Relaxed structures from a DFT study of the gas-phase protolysis Ta(N(CH3)2)5 + H2O2 → Ta(N(CH3)2)4(OOH) + HN(CH3)2

They can include metastable forms and fragments. Learned potentials proposed many of the starting structures.

A free molecule (8 C, 25 H, 4 N, 2 O and 1 Ta atoms, singlet), relaxed in ωB97X-D3(BJ):
40
pbc="F F F"
Ta 0.11 -0.048 -0.467
C 2.206 -1.616 1.14
H 3.301 -1.502 1.03
H 1.865 -2.378 0.43
H 2.013 -1.978 2.168
N 1.533 -0.345 0.898
C 2.041 0.671 1.809
H 1.879 0.366 2.861
H 1.538 1.63 1.641
H 3.129 0.82 1.673
C 1.829 2.4 -0.997
H 1.806 2.915 -1.979
H 2.509 1.54 -1.094
H 2.281 3.105 -0.27
N 0.507 1.972 -0.574
C -0.374 3.105 -0.392
H -0.431 3.738 -1.303
H -1.392 2.769 -0.152
H -0.028 3.769 0.427
C -0.908 -2.76 0.377
H -0.262 -3.594 0.716
H -1.88 -3.201 0.078
H -1.084 -2.103 1.241
N -0.296 -2.03 -0.723
C -0.06 -2.922 -1.841
H 0.636 -3.74 -1.564
H 0.367 -2.373 -2.688
H -1.002 -3.403 -2.173
C -1.718 0.819 1.764
H -2.325 1.745 1.799
H -0.719 1.063 2.153
H -2.184 0.089 2.454
N -1.633 0.289 0.418
C -2.924 -0.009 -0.164
H -3.543 0.904 -0.269
H -2.801 -0.457 -1.16
H -3.488 -0.724 0.465
O 0.687 -0.144 -2.397
O -0.662 0.329 -2.628
H -0.521 1.289 -2.705

The products' complex (10 C, 32 H, 5 N, 2 O and 1 Ta atoms, singlet), relaxed in ωB97X-D3(BJ):
50
pbc="F F F"
Ta 0.122 -0.262 -0.1
C -2.284 -1.705 -1.567
H -3.364 -1.619 -1.328
H -1.864 -2.559 -1.026
H -2.218 -1.931 -2.651
N -1.575 -0.478 -1.244
C -2.149 0.608 -2.022
H -2.148 0.365 -3.103
H -3.204 0.802 -1.742
H -1.578 1.536 -1.893
C 2.221 0.953 1.951
H 3.16 1.382 1.54
H 1.47 1.751 1.987
H 2.45 0.652 2.994
N 1.751 -0.173 1.169
C 2.681 -1.282 1.308
H 3.7 -1.008 0.965
H 2.778 -1.594 2.368
H 2.349 -2.156 0.733
C -2.473 -1.285 1.764
H -2.877 -1.685 2.711
H -2.531 -2.057 0.991
H -3.088 -0.431 1.449
N -1.073 -0.861 1.919
C -0.89 -0.014 3.106
H -1.272 -0.512 4.014
H -1.432 0.93 2.974
H 0.174 0.206 3.233
C -1.583 2.253 0.675
H -2.324 1.467 0.871
H -1.443 2.845 1.601
H -2.02 2.935 -0.08
N -0.34 1.681 0.208
C 0.578 2.715 -0.237
H 0.169 3.262 -1.109
H 1.546 2.288 -0.533
H 0.773 3.461 0.559
C 2.727 0.185 -1.732
H 2.858 1.097 -2.346
H 3.375 -0.597 -2.172
H 3.078 0.398 -0.717
N 1.328 -0.228 -1.722
C 0.88 -0.427 -3.099
H -0.115 -0.882 -3.124
H 0.842 0.534 -3.648
H 1.579 -1.086 -3.647
O 0.55 -3.063 -0.977
H 1.132 -2.436 -1.442
O 0.088 -2.273 0.123
H -0.516 -1.703 2.047

The reactants' complex (10 C, 32 H, 5 N, 2 O and 1 Ta atoms, singlet), relaxed in ωB97X-D3(BJ):
50
pbc="F F F"
Ta 0.053 -0.07 -0.003
C 2.801 -1.324 -0.922
H 3.683 -1.502 -0.276
H 2.903 -0.325 -1.364
H 2.846 -2.072 -1.739
N 1.56 -1.435 -0.179
C 1.428 -2.79 0.337
H 1.42 -3.54 -0.476
H 2.28 -3.04 1.001
H 0.502 -2.902 0.915
C 0.966 -0.44 2.893
H 0.444 -1.111 3.602
H 1.722 -1.026 2.356
H 1.487 0.333 3.491
N 0.027 0.168 1.965
C -0.95 0.978 2.673
H -1.471 0.38 3.445
H -1.705 1.377 1.985
H -0.466 1.831 3.185
C -1.403 -2.563 -1.229
H -0.536 -2.522 -1.898
H -1.457 -3.581 -0.796
H -2.313 -2.42 -1.845
N -1.301 -1.567 -0.182
C -2.344 -1.761 0.809
H -2.203 -2.719 1.349
H -3.351 -1.793 0.349
H -2.348 -0.955 1.554
C -1.335 2.75 -0.279
H -1.647 3.352 -1.156
H -0.296 3.002 -0.033
H -1.969 3.076 0.568
N -1.478 1.317 -0.521
C -2.898 1.007 -0.673
H -3.034 -0.015 -1.045
H -3.383 1.697 -1.391
H -3.447 1.106 0.285
C 2.501 1.639 0.357
H 2.498 0.933 1.197
H 2.441 2.663 0.775
H 3.485 1.546 -0.145
N 1.4 1.38 -0.558
C 1.521 2.221 -1.727
H 2.4 1.95 -2.352
H 1.663 3.283 -1.447
H 0.622 2.18 -2.358
O -0.966 0.515 -3.054
H -1.254 0.991 -2.21
O 0.038 -0.305 -2.458
H 0.862 0.101 -2.769
